DFT results

Crystal; Space group; Case; Theory; Remark; Result
an extra Ga atom in hydrogenated amorphous silicon carbonitride (SiCN:H) with 21% H; -; charge +2, Fermi level at mid-gap, mean over cells' lowest sites; PBEsol on r2SCAN geometries; "not checked against measurements; the glass is a bond-switching model; the guest binds to a flaw of the glass in some cells; the glass settled further in some cells"; "formation energy in the Ga-rich limit (bulk Ga reference) 1.87 eV; solution energy relative to an isolated Ga atom -1.19 eV"
amorphous indium gallium zinc oxide with an atomic ratio of In:Ga:Zn = 5:1:6; -; "O atom (bonded to 2 In and 2 Zn; 2.84 Å from the defect) at an O vacancy holding one H (charge -1; as H on metal; the missing O was bonded to 2 In and 2 Zn; nearest metals Zn at 2.0 Å, In at 2.0 Å, Zn at 2.2 Å, In at 2.4 Å and Zn at 3.1 Å)"; LAK on r2SCAN geometries; "such values missed their lab check; a learned potential made the glass; it may ionize in a larger cell; metals trap two of the electrons, and in HSE06 such forms are almost never as stable as charge +1"; nuclear quadrupole coupling constant C_Q of ¹⁷O -1.42 MHz
NbAl3; I4/mmm; Y migration by the vacancy mechanism, on Al's site, paired with a vacancy of Al; RPBE on r2SCAN geometries; not checked against measurements; impurity–vacancy binding energy (positive if attractive) 0.30 eV
fluorinated α-Al₂O₃(0001), θ(F) = 10.2 nm⁻²; -; reaction Al* + F* + iPrOH(g) → Al(OiPr)* + HF(g) at a top Al atom (originally bonded to 3 F and 3 O), on a reconstructed surface, cell area 1.37 nm²; HSE06-D3(BJ)//r2SCAN+rVV10; "not checked against measurements; the surface has many rebuilt forms, and lower ones may exist"; reaction energy ΔE for taking up the ligand -0.79 eV
Ti substituting for W in an isolated 2H-WSe₂ monolayer biaxially compressed by 2%; -; -; r2SCAN+rVV10; "a lower bound, as the guest's own compounds aren't counted; not checked against measurements"; "E^f[D^0] at the W-rich limit, with hcp Ti as the Ti reservoir -0.68 eV; E^f[D^0] at the Se-rich limit, with hcp Ti as the Ti reservoir -2.26 eV"
formation of Ta(CH₃)Cl₂* and an adsorbed nitrogen atom from Ta(CH₃)NCl₂* on nitrogen-terminated ε-TaN(101̄1); -; -; optB88-vdW//rev-vdW-DF2; "the same calculation in rev-vdW-DF2 missed its lab check; the saddle has no imaginary mode on a rigid slab"; reaction barrier measured from the adsorbed reactant 1.19 eV
4H-SiC; P63mc; As on Si's site next to Be on Si's site, 4H polytype, charge 0, spin 1/2, on the hexagonal site of Si and the quasi-cubic site of Si, about C1 symmetry, nucleus: C with 1 Be at 1.82 Å and 3 Si at 1.84 to 1.86 Å, 3.2 Å from the atom with the most spin; HSE06; -; "principal ¹³C hyperfine coupling constant of smallest magnitude 5.00 MHz; intermediate-magnitude principal value of the ¹³C hyperfine tensor 5.17 MHz; ¹³C hyperfine tensor eigenvalue with the largest absolute value 23.0 MHz; core-polarization correction to the ¹³C Fermi-contact hyperfine coupling -6.38 MHz"
pristine Ta(110); -; "Cl atom (in ClH2Si; bonded to Si) of the adsorbed product of the step SiH2Cl2 → SiH2Cl* + Cl*, at a coverage of 0.81/nm²"; RPBE ΔSCF on r2SCAN+rVV10 geometries; "its lab check passed, but had no case like this; the product may have lower forms"; Cl 2p3/2 BE (vs. EF, one-point calibration to experiment) 199.18 eV
amorphous indium gallium zinc oxide with an atomic ratio of In:Ga:Zn = 3:1:1; -; "In atom (bonded to 5 O; to 6 O without the defect; 2.91 Å from the defect) at interstitial H (charge -1; as a hydroxyl; nearest metals Zn at 2.5 Å, Ga at 2.7 Å, In at 2.7 Å, Zn at 2.7 Å and In at 2.9 Å)"; LAK on r2SCAN geometries; "such values missed their lab check, which had only other elements; a learned potential made the glass; it may ionize in a larger cell; metals trap two of the electrons, and in HSE06 such forms are almost never as stable as charge +1"; ¹¹⁵In quadrupolar coupling constant C_Q -170 MHz
OH-terminated amorphous HfO₂ (6.7 OH nm⁻²); -; "band of the O-H stretch of OH bonded to two Hf (the lower in wavenumber of 2 such; one mode per cell) at the reacting site before the step O-H* + O-HfCl3* → (O)2HfCl2* + HCl (earlier: HfCl4 binds at O-H and loses Cl as HCl), 1.2 nm² per periodic cell"; PBEsol; "such values missed their lab check in r2SCAN+rVV10; one small patch, and a learned potential made the glass"; harmonic frequency ω 3632 cm-1
CH₂OH adsorbed on the Ru(0001) surface with 1.3 preadsorbed Cp ligands per nm²; -; slab cell with a surface area of 1.59 nm²; rev-vdW-DF2; "this method missed its lab check on clean surfaces; the clean surface's cell may differ in width"; adsorption energy relative to that on the clean surface (positive = destabilized) 0.05 eV
Ni(CO)4 adsorbed on Al/Ni-terminated NiAl(110); -; -; RPBE//rev-vdW-DF2; the same calculation in rev-vdW-DF2 missed its lab check; "E_ads (negative if bound) -0.40 eV; E_form using solid Ni and CH₄, H₂O and H₂ gases as references 7.82 eV"
Ga-site vacancy close to the Al₂O₃/In₀.₅Ga₀.₅As(001) interface (As-terminated substrate); -; depth 5.4 Å into In₀.₅Ga₀.₅As from interface 1 (top As-terminated In₀.₅Ga₀.₅As(001)/Al₂O₃ interface), bonded to 4 As; HSE06; one site in one model; "net spin magnetic moment in charge state -1 0.00 μ_B; closest As–As distance across the vacancy at charge -1 2.58 Å"
an extra F atom in amorphous Hf41Si11N48; -; mean over cells, without zero-point energy; PBEsol on rescaled r2SCAN geometries; "not checked against measurements; a most stable site has a host atom moved to another place, and a lower one may have been missed; for H in metallic glasses such barriers are mostly above the measured ones; a learned potential made the glass"; diffusivity activation energy (Ea) 2.50 eV
disilicon dinitride oxide; Cmc2₁, #36; (Al_Si–P_Si) defect complex, charge -1, spin 1/2, about C1 symmetry, nucleus: O with 1 P at 1.61 Å and 1 Al at 1.78 Å, 1.61 Å from the atom with the most spin; PBEsol on HSE06 geometries; this charge is never the stable one; "¹⁷O hyperfine coupling (Axx + Ayy + Azz)/3 -75.2 MHz; A_dip(¹⁷O) (A∥ = A_iso + 2A_dip) -30.4 MHz; nuclear quadrupole coupling constant of ¹⁷O -4.51 MHz; net unpaired spin inside the atomic Voronoi polyhedron 0.183 electrons"
cubic Sc2O3; Ia-3; interstitial Pt; r2SCAN; -; "nearest-neighbour distance dNN of Pt (neighbour: O), charge +4 2.03 Å; nearest-neighbour distance dNN of Pt (neighbour: O), charge +2 2.00 Å; nearest-neighbour distance dNN of Pt (neighbour: O), charge 0 2.00 Å"